Task: estimate the r2SCAN meta-GGA result for the Ti-O pair (Ti on Co's site and interstitial O) in Co (#225) (supercell size: 108 sites) (remark: not checked against measurements; r2SCAN overstates cobalt's moment; only an order of magnitude, with no vibrational entropy).
Answer: log10 of the equilibrium pairing constant (the pairs' concentration over the product of the lone atoms', all per host atom, in dilute solution at 100 °C) 13.0 and log10 of the equilibrium pairing constant (the pairs' concentration over the product of the lone atoms', all per host atom, in dilute solution at 400 °C) 7.6

Task: estimate the r2SCAN meta-GGA result for Br trapped at a vacancy of N in Ti2N (P42/mnm) (Br next to 6 Ti, including the vacancy's formation, Br taken from Br2 gas, removed N referred to the pure element) (remark: not checked against measurements).
Answer: solution energy (without zero-point energy) 6.53 eV and solution energy (with zero-point energy) 6.57 eV

Q: What does LAK on r²SCAN geometries give for an In atom (bonded to 6 O; 3.47 Å from the defect) at interstitial H (charge -1; as a hydroxyl; nearest metals Ga at 2.6 Å, Ga at 2.7 Å, Ga at 2.8 Å, Ga at 2.9 Å and Ga at 3.0 Å) in amorphous In-Ga oxide (In:Ga = 1:5) (remark: such values missed their lab check, which had only other elements; a learned potential made the glass; metals trap two of the electrons, and in HSE06 such forms are almost never as stable as charge +1; includes a lasting rearrangement of the glass)?
A: The quadrupole coupling C_Q of ¹¹⁵In is -176 MHz.

Q: What does r²SCAN-D4/SMD//B3LYP-D4 give for the aqueous cleavage of the In-O bond of In(OH)2(H2O)-OGa(OH)2(H2O) (a cluster model of an oxide of In, Ga, Zn or Sn, such as IGZO or ITO) by H3PO4 (3 further explicit waters, etchant at 1 mol/L, a path on which the metal first binds the new group) (remark: this method missed its lab check; the change with temperature is unreliable; the metal has fewer neighbors than in many solids, so may react far more easily than its film; the metal may hold too few waters; ωB97M-V's barriers on metals are below measured ones; forms with a further bridge, which can be much lower, were left out)?
A: The log10 of the Eyring rate per bond in s⁻¹ (80 °C, 1 mol/L of etchant) is 7.0.

Q: What does r2SCAN meta-GGA give for the complex formed by interstitial fluorine and a gallium monovacancy (F_i–V_Ga) in GaN (net spin moment: 1 μB for charge +1, 2 μB for charge 0) (remark: the spin is unsure; may be a broken-symmetry spin state; the same atoms are lower as another defect; this method missed its lab check)?
A: The transition level above valence band (+1/0) is 0.49 eV and the transition level below conduction band (+1/0) is 1.87 eV.

Q: What does r2SCAN meta-GGA give for C on Ga's site with added H near the interface of Al2O3 on cation-terminated In0.5Ga0.5As(001) (2.9 Å into In0.5Ga0.5As from interface 1 (cation-terminated top (001) face of In0.5Ga0.5As, in contact with Al2O3)) (remark: one site in one model; includes a wider rearrangement of the stack; not checked against measurements)?
A: The binding energy (positive if bound) relative to a free H atom (charge +1 before and after) is 2.71 eV.

Task: estimate the r²SCAN on HSE06 geometries result for C on B's site next to Si on B's site in BN (F-43m) (charge +1, spin 1/2, about Cs symmetry, nucleus: B with 4 N at 1.55 to 1.61 Å, 2.58 Å from the atom with the most spin, mean of 2 alike) (remark: this charge is never the stable one).
Answer: quadrupole coupling eQVzz/h of ¹¹B 0.55 MHz and net spin on the atom (in its Voronoi cell) 0.009 electrons

Task: estimate the ωB97M-V//ωB97X-D3(BJ) result for the product complex (PC) for the ligand exchange PtF6(g) + SiH2Cl2(g) → PtClF5(g) + SiH2ClF(g) (triplet state) (remark: not checked against measurements; strong spin-orbit coupling is left out).
Answer: enthalpy at 298 K relative to the separated reactants -188.7 kJ/mol

Task: estimate the RPBE//rev-vdW-DF2 result for Ir(C2H4)2Cp adsorbed on Ir(111) precovered with 5.6 NH per nm² (1.61 nm² cell) (remark: the same calculation in rev-vdW-DF2 missed its lab check on clean surfaces; the search may have missed a lower arrangement of the layer).
Answer: formation energy (against Ir(C2H4)2Cp(g)) 0.14 eV

Q: What does DFT (PBEsol) give for the band of the wag of CH2 bonded to two C (mixed with the C-C stretch of CH bonded to two C and Ru; bend of CH bonded to two C and Ru; one mode per cell) at the reacting site before the step O-H* + O-Ru(EtCp)* → (O)2Ru* + EtCpH (earlier: Ru(EtCp)(dmpd) binds at O-H and loses dmpd as Hdmpd; dmpd = 2,4-dimethylpentadienyl) on amorphous SiO2 surface with 4.1 OH groups per nm² (1.5 nm² supercell) (remark: not checked against measurements; one small patch, and a learned potential made the glass)?
A: The infrared intensity (per cell, field normal to the surface) is 0.4 km/mol.

Task: estimate the HISS result for one C atom replacing Si in the vicinity of the Al2O3/4H-SiC(0001) interface (0.6 Å into the 4H-SiC from interface 2, the C face, (000-1), of 4H-SiC against Al2O3, at a site bonded to 4 C, Fermi level at the VBM of 4H-SiC, against graphite and Si) (remark: one site in one model; includes a wider rearrangement of the stack; not converged with the cell's size; not checked against measurements).
Answer: formation energy (charge -2) 9.29 eV

Q: What does DFT (PBEsol) give for randomly placed Ge atoms on Cu sites in Cu (Fm-3m) (12.0 per 100 lattice sites)?
A: The typical distance from Ge to the nearest Ge is 2.83 Å, the typical distance from Ge to the nearest Cu is 2.49 Å and the typical distance from Cu to the nearest Cu is 2.51 Å.

Q: What does r²SCAN-D4//ωB97X-D3(BJ) give for the vapor-phase oxidative addition (OA) step MoCl4 + Cl2 → MoCl6 (remark: the same calculation in ωB97M-V missed its lab check on transition metals' reaction enthalpies)?
A: The reaction enthalpy at 298 K is -128.3 kJ/mol.

Task: estimate the LAK on r²SCAN geometries result for InAlP2 (P-4m2) with 6.25% of the P sites occupied by Se (1.4×10²¹ cm⁻³) (chemically ordered alloy, periodic neutral impurities, r2SCAN lattice of the undoped host, spin-orbit coupling neglected) (remark: not checked against measurements).
Answer: shift of the valence band edge on doping (aligned at the host's cores) -0.103 eV, spectral weight kept by the valence band edge 97 %, share of the valence band edge on Se 2.7 %, shift of the conduction band edge on doping (aligned at the host's cores) -0.079 eV, spectral weight kept by the conduction band edge 92 % and share of the conduction band edge on Se 3.5 %

Q: What does PBEsol (partly with r²SCAN force constants) + T-matrix give for tantalum substituting for carbon (Ta_C) in 4H-SiC (4H polytype, C k site, charge state +2, 1 unpaired electron, Ta relaxed off-site) (remark: not checked against measurements; the defect's scattering is probably a little low; a charged defect's resonance can depend on the cell's size; leaves out scattering by the defect's spin or reorientation; from a small supercell, whose images affect the defect strongly)?
A: The lowest resonant phonon-scattering frequency (sharp or broad, from the scattering phase shifts) is 2.7 THz.

Task: estimate the DFT (PBEsol) result for the band of the antisymmetric Al-O stretch of O bonded to three Al and Hf (mixed with the symmetric Hf-O stretch of O bonded to three Al and Hf; Al-O stretch of O bonded to three Al and Hf; one mode per cell) at the reacting site after the step HfCl4 → HfCl3* + Cl* on (0001)-oriented α-Al2O3 with a bare surface (1.4 nm² supercell) (remark: other bonds also changed, which the equation doesn't show; the product may have lower forms).
Answer: mean length of the stretching bonds 1.810 Å

Task: estimate the LAK + Landauer transport result for Zn at the Σ3 (110) twist grain boundary in bcc Mo (substituting for Mo, 2.37 solute atoms per nm²) (remark: the same calculation in r2SCAN missed its lab check on pure metals' clean boundaries; may not be converged).
Answer: specific resistance added to the clean boundary's 0.19 fΩ m², specific resistance 0.982 fΩ m², mean electron reflection probability 52.2 % and Landauer conductance per area 0.5316 ×10¹⁵ S/m²

Task: estimate the HSE06 hybrid DFT result for a regular Si-Si bond with added F near the interface of SiO2 on Si0.5Ge0.5(001) strained to Si (1.6 Å into the Si0.5Ge0.5 from interface 1) (remark: one site in one model; the passivant doesn't stay bonded at the defect; its depth differs with its charge).
Answer: net spin moment (charge state 0) 1 μB, length of the F atom's shortest bond, to Si (charge state 0) 1.595 Å, intrinsic atomic orbital (IAO) charge of the F atom (charge state 0) -0.54 e and largest Hirshfeld spin of one atom, on Ge (charge state 0) 0.54 μB

Task: estimate the DFT-LDA result for antipolar o-HfO2 (Pbca) with 6.25% Ca cation substitution compensated by 3.12% vacancies on the O sublattice (lattice-matched to the polar phase's (111) plane under -2% biaxial strain, own minimum-energy orientation, cation disorder from a single Hf30Ca2O62 SQS) (remark: not checked against measurements).
Answer: energy relative to the polar Pca21 film -24.0 meV per formula unit

Task: estimate the r2SCAN meta-GGA result for an O atom (bonded to 2 In and 2 Zn; 3.13 Å from the defect) at an O vacancy holding one H (charge +1; as H on metal; the missing O was bonded to 4 In; nearest metals In at 2.1 Å, In at 2.2 Å, In at 2.4 Å, In at 2.8 Å and Zn at 3.7 Å) in amorphous indium zinc oxide with an atomic In:Zn ratio of 2:1 (remark: such values missed their lab check; a learned potential made the glass; the structure isn't a minimum in HSE06; the sign means little, as η is near 1).
Answer: quadrupole coupling C_Q of ¹⁷O 1.88 MHz and field-gradient asymmetry η 0.90

Task: estimate the HSE06 on r²SCAN+rVV10 geometries result for Mg/Nb co-doped tetragonal HfO2 (P42/nmc) with 6.25% Mg and 12.5% Nb on the cation sites (fully relaxed, single Hf26Nb4Mg2O64 SQS) (remark: not checked against measurements; the tetragonal cell is distorted, and is tetragonal only on average).
Answer: computed band gap (counting any defect levels) 4.44 eV

Task: estimate the r²SCAN-D4//ωB97X-D3(BJ) result for the gas-phase reaction WF6 + Si(OH)(OSiH3)3 → W(OH)F5 + SiF(OSiH3)3 (second reactant: a molecular model of a lone silanol; surface modeled: silica) (remark: not checked against measurements).
Answer: reaction enthalpy at 298 K -18.7 kJ/mol

Task: estimate the r²SCAN+rVV10 result for OH adsorbed on amorphous Ta2O5 with 4.7 OH per nm² (coverage 0.79 per nm², intact) (remark: not checked against measurements; one small patch, and a learned potential made the glass; the surface is metastable, as it has a lower form; at best metastable, as a reacted form is lower in r2SCAN+rVV10).
Answer: adsorption energy (negative if bound) -1.27 eV

Q: What does r2SCAN meta-GGA give for AlAs (F-43m) with Mg replacing 3.12% of the Al atoms (6.8×10²⁰ cm⁻³) (periodic dopants in charge state q = 0, undoped lattice parameters from r2SCAN) (remark: not checked against measurements)?
A: The mean linear lattice strain if the cell were freed is 0.162 %, the linear lattice strain per dopant density is 2.38 Å³ and the computed change in the band gap from the dopants' lattice strain alone is 0.007 eV.

Q: What does r²SCAN on r²SCAN+rVV10 geometries give for a surface Zr atom (bonded to 6 O, and to O of the adsorbate; 1.6 Å below the adsorbate-free surface's top heavy atom; one of 2 alike) beside intact adsorbed Si(nPr)(OMe)3 on (-111)-oriented monoclinic ZrO2 after surface hydroxylation (4.5 × 10¹⁴ OH/cm² in bridging sites) (surface coverage 0.75 nm⁻²) (remark: a bond of the surface opens)?
A: The Bader charge of Zr (ground state) is 2.66 e, the Bader charge of Zr (with the core hole, counting its charge) is 2.72 e and the range of the initial-state Zr 3d5/2 shifts over the like atoms (highest less lowest) is 0.28 eV.

Task: estimate the detailed balance with unit sticking on optB88-vdW//rev-vdW-DF2 result for the SiCl3F adsorbate on the Co/Si-terminated CoSi2(110) facet (remark: the same calculation in rev-vdW-DF2 missed its lab check on binding energies).
Answer: log10 of the desorption rate constant in s⁻¹ (200 °C) 11.2, log10 of the desorption rate constant in s⁻¹ (300 °C) 12.0 and log10 of the desorption rate constant in s⁻¹ (400 °C) 12.4

Task: estimate the r²SCAN+rVV10 result for the short-circuited Pt/o-Hf0.5Zr0.5O2/Pt heterostructure (polar Pca2_1 phase, all layers (111)-oriented) (6 cation planes thick, ordered alloy, fcc Pt strained to fit the film, abrupt single-domain model, polarization counted from cubic fluorite, with Nb in place of all the outermost cations and 1/2 O added for each outermost cation at its top interface, polarized toward the top interface, planes counted from the interface that the polarization points away from) (remark: not checked against measurements; an electrode reconstructed; the film became distorted at an interface).
Answer: out-of-plane polar cation-anion offset in cation plane 1 0.12 Å, out-of-plane polar cation-anion offset in cation plane 2 0.17 Å, out-of-plane polar cation-anion offset in cation plane 3 0.16 Å, out-of-plane polar cation-anion offset in cation plane 4 0.17 Å, out-of-plane polar cation-anion offset in cation plane 5 0.18 Å and out-of-plane polar cation-anion offset in cation plane 6 0.41 Å

Q: What does DFT (PBEsol) give for a single Zn adatom on Hf(0001)?
A: The distance to the nearest Hf atom (at its lowest site) is 2.77 Å, the height above the clean surface's outermost atom (at its lowest site) is 2.03 Å, the magnitude of its Hirshfeld spin moment (at its lowest site) is 0.00 μB and the energy in the hcp hollow less that in the fcc hollow is -0.137 eV.

Task: estimate the r2SCAN meta-GGA result for vacancy-mediated migration of zinc in Mo3Al (#223) (Mo-site species + V_Mo pair, chemical-potential range cut off by elemental precipitation or spontaneous vacancies, stability against other compounds not imposed) (remark: this method missed its lab check; an upper bound; diffusion in real samples may be far faster).
Answer: activation energy of diffusion with equilibrium vacancies (Mo-rich) 5.92 eV and activation energy of diffusion with equilibrium vacancies (Al-rich) 5.58 eV

Q: What does harmonic transition-state theory on optB88-vdW//rev-vdW-DF2 give for SiH3CH3* dissociation to SiH2CH3* + H* on the Ti5Si3(0001) surface exposing both Si and Ti (remark: the same calculation in rev-vdW-DF2 missed its lab check on barriers; the program warned about an electronic state; it probably has a faster way to split)?
A: The log10 of the forward rate constant in s⁻¹ (200 °C) is 8.9, the log10 of the forward rate constant in s⁻¹ (300 °C) is 9.7, the log10 of the forward rate constant in s⁻¹ (400 °C) is 10.2, the log10 of the backward rate constant in s⁻¹ (300 °C, per site at unit coverages) is 0.6 and the log10 of the reaction probability per collision from the gas (300 °C) is 0.0.

Q: What does HSE06 on r²SCAN geometries give for a Zn atom (neighbours O at 1.83, 1.88 and 1.89 Å; nearest metal Zn at 2.99 Å; 2.62 Å from the defect) at an O vacancy (charge +2; the missing O was bonded to 4 Zn; nearest metals Zn at 2.1 Å, Zn at 2.6 Å, Zn at 2.8 Å, Zn at 2.9 Å and Ga at 3.5 Å) in amorphous In-Ga-Zn oxide (In:Ga:Zn = 1:3:6) (remark: such values missed their lab check; a learned potential made the glass)?
A: The quadrupole coupling C_Q of ⁶⁷Zn is 59.0 MHz and the field-gradient asymmetry η is 0.18.

Task: estimate the DD-r²SCAN result for the complex formed by a gallium monovacancy and nitrogen substituting for oxygen (V_Ga–N_O) in β-Ga2O3 (Ga site with 4 O neighbours at a mean 1.84 Å and O site with 3 Ga neighbours at a mean 1.87 Å, magnetic moment 0 μ_B at q = -2 and 1 μ_B at q = -3) (remark: one charge is never the lowest (negative U); a lower electronic state was found; the pair isn't bound at some charges; from an extrapolated curve; such values missed their lab check).
Answer: relaxation energy (charge -3, from the geometry of charge -2) 4.64 eV